Computed values

SnSi5 (Cmc21); DFT-LDA; calculated band gap E_g: 0.17 eV
ZrTaSnS6 (P3m1), at 2 GPa; rVV10; calculated band gap E_g: 0.00 eV
Co2Ge2Si (P-3m1); HSE06 hybrid DFT; calculated band gap E_g: 0.00 eV
SrGe2Br5Cl (Cm); B1WC; calculated band gap E_g: 3.44 eV
CuYSe2 (C2/m), on the lattice of ScCuSe2; SCAN0; calculated band gap E_g: 2.36 eV
MgLa2 (Cmcm), +1% biaxial strain in the (001) plane, other dimensions held; r2SCAN meta-GGA; calculated band gap E_g: 0.00 eV
Ta2Se3 (P2_1/m); DFT (PBEsol); calculated band gap E_g: 0.00 eV
NiIrBa2O6 (Fm-3m); HSE06 hybrid DFT; calculated band gap E_g: 1.71 eV
TaMoCoPt (P-1); HISS; calculated band gap E_g: 0.00 eV
ordered Mg0.75Zn0.25O (P4/mmm); HSE06 hybrid DFT; calculated band gap E_g: 4.50 eV
Bi3Ga3Te4Se2 (P-1); DFT (PBEsol); calculated band gap E_g: 0.00 eV
In3AsS3 (Cm), +4.5% uniaxial strain along [001]; r2SCAN meta-GGA; calculated band gap E_g: 0.44 eV
K3FrCl4 (Cmmm); r2SCAN+SOC; calculated band gap E_g: 5.20 eV
Pb2Y5O12 (C2/m), on the lattice of Y5Ge2O12; HSE06 hybrid DFT; calculated band gap E_g: 0.00 eV
In3Ga2As2Bi3 (R3m); DFT (PBEsol); calculated band gap E_g: 0.00 eV
IrPdGe (P6_3mc); HSE06 hybrid DFT; calculated band gap E_g: 0.00 eV